First-principles data

Within optB88-vdW//rev-vdW-DF2, the surface reaction cyclo[CH(SiI)CHCHCHCH](ads) → cyclo[CH(Si)CHCHCHCH](ads) + I(ads) on MnP-type RhSi(011) (Si termination, b < a < c setting) (remark: not checked against measurements) is found to have a ΔE_rxn (species adsorbed separately) of 0.33 eV.

Within r2SCAN+rVV10, the reaction CH3* + H* → CH4(g) (recombinative desorption) at two bonded surface atoms (Ge-CH3 and Ge-H) on Si(110) with H termination away from the reaction site (in-plane supercell area 1.25 nm²) (remark: not checked against measurements) is found to have a net reaction energy to the desorbed, separated products of 1.09 eV, a ΔE_r to the adsorbed product state, prior to desorption of 0.93 eV and a desorption energy of the gaseous product of 0.16 eV.